DFT results

[DFT (PBEsol)] Co4FePtNi12 (P-1), +2% uniaxial strain along [100], other dimensions held: theoretical band-gap energy = 0.00 eV
[DFT (PBEsol)] orthorhombic Y3Pt4As4 (#71): D(E) averaged from about 0.4 eV below to about 0.4 eV above E_F = 0.397 states/eV per atom
[SG4] monoclinic niobium diphosphide (#12), -3% equibiaxial strain in (010): strain-induced change in total energy = 38.61 meV per atom, ⟨σ_∥⟩ (tension positive) = -13.23 GPa
[PET-MAD-S 1.6 (machine-learned potential)] rhombohedral CaSiBr6 (#148) (remark: without LO-TO splitting): top zone-centre optical mode = 320 cm^-1